First-principles data

1. ordered W2.5Mo0.5Al (P-4m2), Ge replacing Al, site fraction 1/8: r²SCAN unit-cell edge length a 4.976 Å, cell length c 4.947 Å, average bond length at the dopant site (12 nearest neighbors) 2.780 Å, relative change in volume per atom -0.092 %
2. Ag2Cu5(101) slab (I4/mmm), t_film = 8.2 Å: PET-OMat-S (machine-learned potential) surface energy per unit area 1.34 J/m^2
3. TiNbMo (P3m1), Ta replacing Mo, site fraction 1/9: HSE06 N(E) within ~0.4 eV of EF 0.868 states/eV per atom
4. Mg15Sb (P-6m2), Ag substituting for Mg (site 2 of 5), 1 in 45: optB88-vdW (remark: doubtful: it includes the strain energy of another functional's geometry) substitutional energy -0.42 eV
5. CaBiO3 (R3): MACE-MPA-0+D3(BJ) (machine-learned potential) elastic tensor component C44 47.33 GPa, Voigt-Reuss-Hill Poisson ratio ν_VRH 0.315
6. RbMgCl3 (P6_3/mmc), neutral vacant Mg site, supercell size: 40 atoms: DD-r²SCANH (remark: doubtful: the run may have ended in a false, metastable or unconverged electronic or spin state) calculated largest spacing between adjacent energy levels near the Fermi level 6.665 eV, calculated E_LUMO − E_HOMO 0.000 eV, largest local spin magnetic moment μ_spin 0.359 μ_B
7. NaAgGaAlO4 (I-4): PBEsol calculated bandgap 1.06 eV
8. Nb9Mo7 (Pm-3m), Sn substituting for Nb (next to 7 Mo and 1 Nb), 1 in 18: r²SCAN substitutional energy 0.81 eV
9. Cu3AlTe4 (P-43m), Ga replacing Al, site fraction 1/4: PBEsol N(E) within ~0.4 eV of EF 0.423 states/eV per atom
10. AgCrTiS4 (P2/m), neutral Cr interstitial, 28-atom cell, from the pure elements: r²SCAN+rVV10 defect formation enthalpy ΔHf -0.13 eV
11. HgC4N2H4Br2 (C2/m), neutral vacant C site, supercell size: 26 atoms: mTASK largest local spin magnetic moment μ_spin 0.873 μ_B
12. MnFe5Ni4 (P4mm), (110) surface, 5.2 Å film: HSE06 (remark: doubtful: the run may have ended in a false, metastable or unconverged electronic or spin state) N(E) within ~0.2 eV of EF 0.233 states/eV per atom, spin polarization near EF -24.27 %
13. HfS2, Se replacing S in a sheet, site fraction 1/24: r²SCAN unit-cell edge length a 3.644 Å, z_max − z_min of the atomic positions 3.067 Å, average bond length at the dopant site (3 nearest neighbors) 2.672 Å, change in the in-plane area per atom 0.274 %
14. NbSi (P2_13), vanadium replacing Nb, site fraction 1/16: PBEsol substitutional energy 0.26 eV
15. V4AgTe8 (F-43m): HSE06 magnetization M 0.54 μ_B/atom
16. tetragonal ZrOS (P4/nmm): HSE06 calculated largest spacing between adjacent energy levels near the Fermi level 1.663 eV, calculated E_LUMO − E_HOMO 1.663 eV
17. BaSr2Zn(110) slab (P4/mmm), t_film = 5.6 Å: r²SCAN+SOC workfunction 2.46 eV
18. MgSn2 (R32), neutral vacant Sn site (next to 4 Mg and 8 Sn), tin-rich, 24 atoms/cell: HSE06 (remark: doubtful: it includes the strain energy of another functional's geometry) defect formation enthalpy ΔHf 0.18 eV
19. Ba2PdGe(11-20) slab (R3m), t_film = 6.7 Å: PET-MAD-S 1.6 (machine-learned potential) surface energy per unit area 0.54 J/m^2
20. ordered Ga0.125Al0.875P (P-42m), neutral vacant Al site (site 2 of 4), supercell size: 64 atoms: r²SCAN net spin magnetic moment per cell 3 μ_B, largest local spin magnetic moment μ_spin 0.373 μ_B
21. Sr6Sb3O2, (101) film, about 15 Å thick (on the ordered crystal's own axes), with C for the outermost O: r²SCAN workfunction 3.42 eV
22. Hf3Rh2PdGaAl2 (Cm), Co substituting for Rh, 1 in 6: PBEsol substitutional energy 0.84 eV
23. In2Bi2S2SeTe3 (Imm2): r²SCAN (remark: doubtful: the cell and its end members may not have kept one structure) energy of mixing ΔE_mix (reference states: In4S2SeTe3 and Bi4S2SeTe3, both in space group Imm2) 15.62 meV per atom
24. Y2Rh2Zn (C2/c), (010) surface, 10.6 Å film: PET-OMAD-S (machine-learned potential) surface energy per unit area 1.40 J/m^2
25. CoNi2Cu5(11-20) slab (R3m), t_film = 3.7 Å: r²SCAN spin polarization near EF -46.81 %, largest local spin magnetic moment μ_spin 2.095 μ_B
26. TiGe2, (0001) thin film, ~11 Å thick, outermost Ti replaced by V: PBEsol N(E) within ~0.2 eV of EF 0.731 states/eV per atom, spin polarization near EF 17.42 %, largest local spin magnetic moment μ_spin 1.266 μ_B
27. TiTaAl, (10-10) thin film, thickness t ≈ 8 Å: r²SCAN workfunction 3.95 eV
28. Pb3CdS2Se2 (R-3m): HSE06 calculated bandgap 0.99 eV
29. Sc2ZnAl3(10-10) slab (P6_3/mmc), t_film = 13.8 Å: r²SCAN workfunction 3.64 eV
30. MgYSn2 (P4/mmm), Ca replacing Mg, site fraction 1/8: r²SCAN substitutional energy -0.50 eV
31. Cs2PdHgBr6 (I4/mmm), Cl replacing Br (next to 1 Pd), site fraction 1/24: HSE06 unit-cell edge length a 7.991 Å, cell length c 11.43 Å, average distance from the dopant site to its nearest neighbor 2.331 Å, relative change in volume per atom -0.520 %
32. Hf2Co3Al(10-10) slab (P6_3/mmc), t_film = 4.3 Å: r²SCAN (remark: doubtful: the cells may be in different spin or electronic states, so their differences needn't come from the stated change) N(E) within ~0.2 eV of EF 1.056 states/eV per atom